Computed values

- SnWS$_{3}$Se (#156), -1% biaxial strain in the (0001) plane: r²SCAN+D3(BJ) strain-induced change in total energy 3.470 meV atom⁻¹, average in-plane stress (tensile positive) -2.593 GPa
- Sc$_{3}$GaN$_{4}$ (#123): PET-OMat-S (machine-learned potential) lowest zone-center optical phonon frequency (negative if imaginary) -70.00 1/cm
- GeSi$_{5}$ (#156): HSE calculated smallest valence-to-conduction band gap at the same k-point 2.057 eV
- Sr2TiRuO6 (I4/m), -2% biaxial strain in the (110) plane: GGA-PBEsol electronic DOS in a window of about ±0.2 eV centered on the Fermi energy 0.553 states/eV per atom